First-principles data

formula	space group	case	theory	mean outward shift of the defect site's first shell of neighbours [Å]	largest shift of a host atom [Å]
GaLiSe2	#160	neutral Ga on the Li site, 28-atom cell	DFT (PBE)	-0.014	0.207
HfTi2W8Zr	#156	neutral Zr on the Ti site (next to 1 Hf, 3 Ti and 12 W), 36-atom cell	DFT (PBE)	0.017	0.022
Al2LaO6Sc	#44	neutral Sc on the La site, 40-atom cell	DFT (PBE)	-0.214	0.373
Ge3Si3N8	Imm2	neutral Si-on-Ge antisite (4-fold site), 28-atom cell	DFT (PBE)	-0.076	0.077
ordered Mg0.6Zn0.4O	#166	neutral Mg on the Zn site, 40-atom cell	DFT (PBEsol)	-0.018	0.024
MgS3Zn2	#156	neutral S monovacancy (next to 4 Zn), under +1% of biaxial strain in the (0001) plane ({111} on the underlying cubic axes), 24-atom cell	DFT-LDA	-0.196	0.643
Ti2TaNbAl12	Pmmm	neutral Ti vacancy, 32-atom cell	DFT (r2SCAN)	-0.012	0.107
O2Sn	#137	neutral O monovacancy, 24-atom cell	DFT (PBE)	-0.237	0.242
CuLi2Sb	#216	neutral Li monovacancy (next to 4 Li and 4 Sb), 32-atom cell	DFT (PBEsol)	-0.167	0.302
ordered InP0.5Sb0.5	#156	neutral P monovacancy, 36-atom cell	DFT (r2SCAN)	-0.358	1.293
Ag2BiLi4Sb	#129	neutral Ag monovacancy (next to 8 Li and 4 Sb), 32-atom cell	DFT (PBEsol)	-0.105	0.179
BN	#36	neutral N monovacancy, under +1% of biaxial strain in the (11-20) plane, 32-atom cell	DFT (PBEsol)	0.035	0.113
S2Se2VW	#156	neutral S on the vanadium site, 24-atom cell	PBE+D3(BJ)	0.112	0.176
ordered Sn0.25Ge0.75	#160	neutral Ge monovacancy (next to 3 Ge and 1 Sn), 28-atom cell	DFT (PBEsol)	-0.507	2.085
Hf3N4	#227	neutral N monovacancy, 28-atom cell	DFT (PBEsol)	0.065	0.100
ordered Si1.5Ge0.5C	#156	neutral Ge monovacancy, 24-atom cell	DFT (PBEsol)	-0.100	2.195
Pt3S2Se6Ta	#6	neutral Pt monovacancy (next to 2 S, 4 Se and 2 Ta), 36-atom cell	PBE+D3(BJ)	-0.060	0.543
tetragonal O3PbTi	-	neutral O monovacancy (2-fold site), under +0.5% of biaxial strain in the (001) plane, 30-atom cell	DFT (PBE)	0.130	0.210
GeSi11	#8	neutral Ge on the Si site (site 7 of 11), 36-atom cell	DFT (PBE)	0.042	0.045
Nb2O9Sr3Ti	#164	neutral Nb monovacancy, 30-atom cell	DFT (PBEsol)	0.106	0.356
PbS	#139	neutral S monovacancy, under +2.25% of biaxial strain in the (001) plane, 32-atom cell	DFT (PBE)	-0.026	0.045
Ba2Hf3O9Sr	#10	neutral Ba monovacancy, 30-atom cell	DFT (PBEsol)	0.108	0.197
ordered Sc0.6In0.4N	#12	neutral Sc monovacancy (site 1 of 2), 30-atom cell	DFT (PBE)	0.170	0.184
ordered AlP0.5As0.5	#166	neutral Al on the P site, 52-atom cell	DFT (PBE)	0.277	0.279